DFT (r2SCAN) gives Pb<sub>2</sub>ScOsO<sub>6</sub> (space group C2/m) a modulus of rigidity (G) of 71 GPa and a Young modulus of 187 GPa.
hybrid DFT (HSE06) predicts that BaV<sub>3</sub>O<sub>8</sub> (space group P2<sub>1</sub>/m) has an E (HSE06) of 81 GPa, a G<sub>HSE06</sub> of 31 GPa and a K<sub>0</sub> of 66 GPa.
DFT (r2SCAN) gives the Ni<sub>5</sub>SiB<sub>2</sub>(112) surface (space group I4/mcm) (no spin) a surface energy γ of 2.06 J/m².
DFT (r2SCAN) predicts that TiFeAl (space group Pnma) has a maximum on-site magnetic moment of 2.48 Bohr magnetons, a saturation magnetisation μ_0M_s of 0.53 T, an absolute value of the spin polarization at E<sub>F</sub> of 11 % and a magnetic energy difference ΔE = E<sub>other</sub> − E<sub>FM</sub> (lowest-energy other order) of 7 meV per magnetic atom.